[DFT-HSE06] monoclinic HfO2 in P21/c, interstitial Co, net spin 2 μB at charge +1 and 1 μB at charge 0, in a metastable form at charge +1: charge-state transition level (1+/0) referenced to the VBM = 4.45 eV, charge-state transition level (1+/0) under the CBM = 1.27 eV
[r²SCAN-D4/SMD//B3LYP-D4] Si–O bond cleavage in Si(OSiH3)2F-OSiH3 (a cluster model of SiO2) by H3PO4 in aqueous solution, 3 further explicit waters, etchant at 1 mol/L, associative path (remark: this method missed its lab check): Gibbs free energy of association of the separated reactants into the reactant complex at 25 °C = 27.8 kJ mol⁻¹, ΔG of TS1 for Si-O bond formation at 25 °C with respect to the separate reactants = 49.6 kJ mol⁻¹, Gibbs free energy of the first intermediate (adduct) relative to the separated reactants at 25 °C = 37.4 kJ mol⁻¹, relative Gibbs energy of the adduct INT2 (25 °C, separated reactants as zero) = 53.9 kJ mol⁻¹, ΔG(separated reactants → product complex) at 25 °C = 30.8 kJ mol⁻¹
[r²SCAN+rVV10] amorphous SiO2 with 4.1 OH per nm², reaction O-SiH(NMe2)2* → O-SiH(NMeCH2)* + HNMe2 (hydrogen transfer between ligands; following O-H* + SiH(NMe2)3 → O-SiH(NMe2)2* + HNMe2; the grafted Si is bonded to one O of the surface), 1.45 nm² cell (remark: one patch of a glass that a learned potential made): R(H-N) in the transition-state geometry, new bond = 1.15 Å, R(Si-C) in the transition-state geometry, new bond = 2.24 Å, TS bond length of the C–H bond that is cleaved = 1.71 Å, TS bond length of the Si–N bond that is cleaved = 1.84 Å, lower bound on the imaginary mode frequency at the first-order saddle point = 770 cm^-1
[rev-vdW-DF2] CHOH(a) → HCO(a) + H(a) on the Rh(111) facet (remark: not checked against measurements): reaction energy at infinite separation of the adsorbed species = -0.52 eV
[r²SCAN+rVV10//rev-vdW-DF2] scission of surface-bound RuO(C2H4)F3 into surface-bound RuOF3 and C2H4 on Ru(0001) (remark: the same calculation in rev-vdW-DF2 missed its lab check; only an estimate, as no saddle converged; further bonds break past the saddle): Ea from the adsorbed reactant = 0.33 eV
[DFT-r2SCAN] nitrogen substituting for oxygen in amorphous indium zinc oxide with In:Zn = 2:1, at an O site originally bonded to In at 2.07 Å, In at 2.15 Å, In at 2.23 Å, In at 2.52 Å, Fermi level at the conduction band minimum, against ½N2 and ½O2 (remark: a learned potential made the glass; not checked against measurements, and a related check on crystals missed; one site in one model): ΔEf (charge +1) = 4.46 eV, ΔEf (charge -1) = 4.43 eV
[r²SCAN+rVV10] a 4-atom Co cluster on Cu(111), lowest form found, unreacted with the surface (remark: this method missed its lab check): Eb = [n E_adatom/slab − E_cluster/slab − (n − 1) E_slab]/n = 0.47 eV, detachment energy of one atom to an isolated adatom = 0.77 eV, per-atom atomisation energy of the adsorbed cluster into gas-phase atoms, leaving the clean slab = 3.61 eV, ΔE of fission into supported clusters of size 2 and 2 = 1.11 eV
[DD-PBE0] N on O's site in amorphous InGaZnO4, at an O site originally bonded to Ga at 1.86 Å, Zn at 1.97 Å, In at 2.21 Å (remark: a learned potential made the glass; not checked against measurements, and a related check on crystals missed; a single hole may be bound too weakly; one site in one model): charge-state transition level (1+/0) under the CBM = 0.87 eV, charge-state transition level (0/1-) under the CBM = 1.33 eV, charge-state transition level (1+/0) referenced to the VBM = 2.73 eV, charge-state transition level (0/1-) referenced to the VBM = 2.27 eV
[DFT-r2SCAN] amorphous In-Ga-Zn oxide (In:Ga:Zn = 1:2:1), Ga atom (bonded to 5 O; 2.33 Å from the defect) at an O vacancy holding one H (charge +1; as H on metal; the missing O was bonded to 3 Ga; nearest metals Ga at 1.9 Å, Ga at 2.3 Å, Ga at 2.3 Å, Zn at 2.5 Å and Ga at 3.4 Å) (remark: not checked against measurements; a learned potential made the glass; without the cell's charged background, about 0.2 eV higher per unit of positive charge; with the core hole its sign may differ): initial-state Ga 1s binding energy relative to the average for gallium in the defect-free film = 0.33 eV, Ga 1s binding energy shift without final-state effects, relative to the same atom in the absence of the defect = 0.26 eV
[r²SCAN+rVV10] 4-atom molybdenum cluster on an unsupported MoS2 monolayer with one out of 16 upper-layer S atoms missing, lowest form found, unreacted with the surface (remark: this method missed its lab check; each separated part has a vacancy of its own; rests on an intact structure that is metastable against reacting with the surface): Eb = [n E_adatom/slab − E_cluster/slab − (n − 1) E_slab]/n = -0.06 eV, detachment energy of one atom to an isolated adatom = 0.35 eV, ΔE of fission into supported clusters of size 2 and 2 = -0.05 eV
[r²SCAN-D4//ωB97X-D3(BJ)] homogeneous gas reaction in which YCl3 and AlH3 swap ligands to yield YHCl2 and AlH2Cl (remark: not checked against measurements): enthalpy change of the reaction at 298 K = 70.1 kJ mol⁻¹
[rev-vdW-DF2] 4-layer stack of InSe in AbbA CaaC AbbA BaaB stacking, sites lettered from the bottom, anions in capitals (remark: not checked against measurements): VBM relative to the vacuum level above = -5.639 eV, EC − E_vac,top = -5.033 eV
[scalar-relativistic ωB97M-V] an isolated pair of neutral C and I atoms, lowest electronic state found, relative to the separate atoms (remark: not checked against measurements): pair interaction energy at an interatomic distance of 0.2 Å = 6049.8 eV, pair interaction energy at an interatomic distance of 0.25 Å = 3758.7 eV, pair interaction energy at an interatomic distance of 0.3 Å = 2475.4 eV, pair interaction energy at an interatomic distance of 0.35 Å = 1723.1 eV, pair interaction energy at an interatomic distance of 0.4 Å = 1250.3 eV, pair interaction energy at an interatomic distance of 0.45 Å = 927.6 eV
[rev-vdW-DF2 with HSE06 band edges] GaP, substitutional Sb on the Ga site (Sb_Ga), with the pure elements as reservoirs (remark: not checked against measurements): energy of defect formation with the Fermi level at the gap centre = 3.02 eV, favoured charge state with the Fermi energy at the middle of the band gap = 1 e
[r²SCAN+rVV10] α-PbO2-type TiO2 supercell (8 formula units) containing 2 Ge on the Ti sublattice, one quasi-random cell, stress-free, space group Pc (remark: not checked against measurements; the α-PbO2-type cell's phonons weren't tested): average Ti bond length = 1.940 Å, effective number of neighbours coordinating titanium = 5.6, average Ge bond length = 1.899 Å, effective number of neighbours coordinating germanium = 5.9
[ωB97M-V//r²SCAN+rVV10] adsorbed SiBr4 on unpassivated Si(100) with a p(2×2) buckled-dimer reconstruction, coverage 0.85 per nm², intact (remark: the same calculation in r2SCAN+rVV10 missed its lab check; at best metastable, as a reacted form is lower in r2SCAN+rVV10): electronic adsorption energy ΔE_ads, exothermic negative = -0.69 eV
[r²SCAN on PBEsol geometries] Co in P63/mmc, randomly placed Si atoms on Co sites, 3.1 per 100 lattice sites, begun with parallel moments (remark: this functional tends to overestimate metals' moments): DOS at EF = 0.75 states/(eV atom)
[ωB97M-V//ωB97X-D3(BJ)] gas-phase abstraction pathway from HfI4 + SiH3 to HfI3 + SiH3I (remark: this method missed its lab check on transition metals' reaction enthalpies; strong spin-orbit coupling is left out): enthalpy change of the reaction at 298 K = 28.8 kJ mol⁻¹, ΔGr at 1 bar and 100 °C = 19.5 kJ mol⁻¹, ΔGr at 1 bar and 200 °C = 16.5 kJ mol⁻¹, ΔGr at 1 bar and 300 °C = 13.4 kJ mol⁻¹, ΔGr at 1 bar and 400 °C = 10.2 kJ mol⁻¹
[rev-vdW-DF2] solid Sn(C5H10NO2)4 (C5H10NO2 has SMILES CCN(CC)C(=O)[O-]), molecular crystal, space group C2/c, 2 formula units per primitive cell: ρ_calc = 1.478 g cm⁻³, unique-axis length = 11.928 Å
[DFT-r2SCAN] Aurivillius-phase SrBi2Ta2O9 in Cmc21, Zn on Ta's site (remark: this charge state isn't settled): on-site magnetic moment of Zn in the +2 charge state, integrated over the PAW sphere = 0.01 μ_B, on-site magnetic moment of Zn in the 0 charge state, integrated over the PAW sphere = 0.00 μ_B
[B2GP-PLYP-D3(BJ)//ωB97X-D3(BJ)] CoCl⁻ formation from gaseous CoCl(CO) by electron-induced dipolar dissociation with loss of CO⁺ (remark: not checked against measurements): 0 K thermochemical threshold energy = 14.99 eV
[PBE0-D3(BJ)] gaseous Li(NH2): d(Li-N), centre to ligand = 1.728 Å, IAO net atomic charge on the central lithium atom = 0.90 e, Bader charge of the central Li atom = 0.91 e
[r²SCAN+rVV10 with HSE06 band edges] zinc-blende InP in F-43m, Ta on In's site: most positive stable charge = 2 e, lowest stable defect charge state = 0.00 e
[ωB97M-V//ωB97X-D3(BJ)] gaseous NiCl2(OMe2), name: dichloro(dimethyl ether)nickel (remark: not checked against measurements; a ground state's spin is unsure; spin-contaminated): adiabatic ionisation energy = 9.79 eV